ordered CsLaS0.5Se1.5 (space group P3m1), Bi_Se (site 3 of 3), substitution level 1/12
functional: PBEsol
net spin magnetisation per cell: 1 Bohr magnetons
maximum atom-resolved spin moment: 0.451 Bohr magnetons

Rb2LiRhBr6 (rubidium lithium rhodium bromide) (space group P-3m1)
functional: SevenNet-l3i5+D3(BJ) (machine-learned potential)
atomic volume: 28.9 Å³/atom

Sn5S6 (tin sulfide) (space group C2/m)
functional: BEEF-vdW
hole eff. mass (directional harmonic avg.): 0.477 m0

ordered Cs0.5K0.5NaTe (space group P4mm), V_K (q = 0), 24-site supercell
functional: r2SCAN
net spin magnetisation per cell: 0.993 Bohr magnetons
maximum atom-resolved spin moment: 0.134 Bohr magnetons